Computed values

CaMg3Bi3 (R-3), neutral Mg vacancy defect, simulation box of 28 atoms by PBEsol → DOS within ~0.4 eV of E_F 0.288 states/eV per atom
Sc5PS4 (Immm) by MS1 → DOS within ~0.4 eV of E_F 0.458 states/eV per atom
TaNb14Mo (P4/mmm) by vdW-DF3-opt1 → DOS within ~0.4 eV of E_F 1.375 states/eV per atom
La3Zn2 (I4/mmm), Hf substituting for La (13-fold site), 1 in 15 by PBEsol → DOS within ~0.4 eV of E_F 0.991 states/eV per atom
K3ZrTa2O9 (P-3m1) by r2SCAN → DOS within ~0.4 eV of E_F 0.399 states/eV per atom
Ca3Pd2 (R-3) by HISS → DOS within ~0.4 eV of E_F 0.351 states/eV per atom
ScPt6In (P4/mmm) by vdW-DF2 → DOS within ~0.4 eV of E_F 0.712 states/eV per atom
Ta3Pd (Pm-3n), neutral Ta vacancy, 32-atom cell by r²SCAN+SOC → DOS within ~0.4 eV of E_F 0.812 states/eV per atom
Sc4AsSbBi2 (P2/m), S substituting for Sb, 1 in 4 by BEEF-vdW → DOS within ~0.4 eV of E_F 0.298 states/eV per atom
La8As3PS4 (R-3m), Te substituting for S (site 2 of 2), 1 out of 8 by r2SCAN → DOS within ~0.4 eV of E_F 0.390 states/eV per atom
Sr2AgPdAu8 (P-6m2) by PBEsol (remark: doubtful) → DOS within ~0.4 eV of E_F 0.298 states/eV per atom
1T-HfTe2 (P-3m1) by HSE12s → DOS within ~0.4 eV of E_F 0.128 states/eV per atom